DFT-r2SCAN gives C14H10F2N2O2 (space group P21/c) an E$_g$ (r2SCAN, no SOC) of 2.93 eV.